crystal & space group & theory & result \\
\hline
CaHg8(411) surface & I4/mmm & DFT (r2SCAN) & workfunction 3.79 eV \\
Sr5Si2N6 & C2/c & hybrid DFT (HSE06) & calculated smallest valence-to-conduction band separation at the same k-point 2.64 eV \\
Ba2PtH6 & Cmce & hybrid DFT (HSE06) & calculated energy gap 2.69 eV \\
NiAsO3 & P1 & r2SCAN+U & density 5.02 g/cm3; energy above the lowest-energy combination of other phases 55 meV per atom \\